Simulation summary

monoclinic C3 Hf2 Zr1 in C2/m, neutral zirconium vacancy defect (VZr), 24-atom cell; HSEsol; electronic density of states near the Fermi level (within about 0.4 eV): 0.271 states/eV per atom
orthorhombic Ca4 Co3 Ni1 O4 in Fmmm; DFT-PBEsol; mean atomic volume: 14.1 A^3/atom
monoclinic Cl2 I4 Rb2 Tc1 in C2/m, (110) slab, 18.3 Å film; DFT-HSE06 (remark: doubtful: the run may have ended in a false, metastable or unconverged electronic or spin state); electron work function: 5.71 eV
Cs2In2As2O in C2/m, Te substituting for As, 1 in 8; DFT-r2SCAN; length of lattice vector a: 13.19 Å; b-axis lattice constant: 4.524 Å; length of lattice vector c: 8.505 Å; average distance from the impurity site to the 3 nearest atoms: 2.981 Å; volume change per atom: 2.607 %
ThSi2-type yttrium disilicide in I4_1/amd, tantalum dopant on an yttrium site (TaY), 25% Ta; r2SCAN+SOC; electronic density of states near the Fermi level (within about 0.4 eV): 0.345 states/eV per atom
tetragonal Ag1 Mg2 Sc3 in P4/mmm, neutral magnesium vacancy defect (VMg), 24-atom cell, from the pure elements; DFT-HSE06 (remark: doubtful: it includes the strain energy of another functional's geometry); energy of formation: 1.84 eV
tetragonal Ca2 Cu1 P3 Pt7 in I-4m2, neutral platinum vacancy defect (VPt) (site 2 of 4), 26-atom cell; DFT-r2SCAN; electronic density of states near the Fermi level (within about 0.4 eV): 0.427 states/eV per atom
Cr5Co in Cmmm, (100) surface, 5.9 Å film; PBEsol+DMFT; max. long-lived d moment (PM state): 1.291 μB; max. d-shell μ_inst: 2.494 μB; mass enhancement m*/m: 2.016
orthorhombic Ag1 Bi2 Cu1 In2 in F222; BEEF-vdW (remark: doubtful: it includes the strain energy of another functional's geometry); ΔHf: 0.10 eV per atom
monoclinic C3 N6 Y2 in C2/m; DD-r2SCANH; calculated largest Eg near the Fermi energy: 4.384 eV; calculated energy gap between occupied and unoccupied states: 4.384 eV
strontium nitride fluoride, film, in (001) orientation,, about 13 Å thick, with Br for the outermost F; HISS+SOC; calculated minimum direct energy gap: 2.507 eV
tetragonal Ag1 Bi1 F4 in I4_1md, lead dopant on a bismuth site (PbBi), 1 in 4; DFT-HSE06; energy of substitution: 1.55 eV
rhombohedral Cl2 Fr1 I1 in R-3m; PET-MAD-S 1.6+D3(BJ) (machine-learned potential); lowest Γ-point phonon frequency excluding acoustic modes (imaginary reported as negative): 57.74 cm-1
tetragonal Ca1 Ga2 Pd1 Pt1 in I-4m2, neutral calcium vacancy defect (VCa), 25-atom cell, from the pure elements; DFT-PBEsol; energy of formation: 3.05 eV
tetragonal Lu1 Sn2 Zn1 in P4/nmm, (100) slab, 4.3 Å film; DFT-PBEsol (remark: doubtful); electronic density of states near the Fermi level (within about 0.2 eV): 0.492 states/eV per atom
monoclinic Au3 C6 Cs1 K2 in C2/m; DFT-r2SCAN; mean bond length at the Cs site for 8-fold coordination: 3.305 Å; mean bond length at the K site for 8-fold coordination: 3.180 Å